formula; system; functional; remark; oxygen-17 quadrupolar coupling C_Q [MHz]
amorphous InGaZnO4; "O atom (bonded to 1 In and 2 Ga; 2.32 Å from the defect) at interstitial H (charge +1; as a hydroxyl; nearest metals Ga at 2.4 Å, Zn at 2.5 Å, Zn at 2.7 Å, Zn at 2.8 Å and Ga at 3.0 Å)"; HSE06 on r²SCAN geometries; "such values missed their lab check; a learned potential made the glass"; 5.58